Calculated properties

With vdW-DF3-opt2, we obtain for titanium niobium selenide (TiNbSe₂) (space group P6₃/mmc) a formation energy of -0.91 eV per atom.
Calculations on zinc iron oxide (Zn₇Fe₂O₁₀) (space group R3m) with r2SCAN+U yield a formation energy of -1.68 eV per atom.
Calculations on Au₂GeMoO₆ (space group P4/nmm) with DFT (r2SCAN) yield a formation energy of -1.12 eV per atom.
Calculations on HoFeC2 (space group Amm2) with DFT (r2SCAN) yield a formation energy of -0.31 eV per atom.
Calculations on calcium iron oxide (CaFe₂O₄) (space group P2₁) with r2SCAN+U yield a formation energy of -2.14 eV per atom. When CaFe2O4 (Pnma) is measured, the formation enthalpy is -1476.5 kJ/mol, or -2.1862 eV/atom (298 K).
With DFT (r2SCAN), we obtain for indium vanadium oxide (InVO₄) (space group C2/m) a formation energy of -2.15 eV per atom.
Calculations on Sc(AsF₆)F₂ (space group C2/c) with r2SCAN+rVV10 yield a formation energy of -3.06 eV per atom.
Calculations on Zn₂GaO₃(NO₃) (space group P2₁/c) with r2SCAN+rVV10 yield a formation energy of -1.29 eV per atom.